Calculated properties

Q: What does AM05 give for BaBi2PdO5 (P4/mbm)?
A: The computed smallest direct gap is 1.491 eV.

Task: estimate the DFT (r2SCAN) result for Hf4Ru5Zn (P4/mmm) (under 15 GPa).
Answer: change in volume -6.154 %

Q: What does DFT-PBEsol give for Sc2AgLi (Cmcm)?
A: The formation energy is -0.08 eV per atom.

Q: What does rev-vdW-DF2 give for SnBiS (C2/m)?
A: The formation energy is -0.20 eV per atom.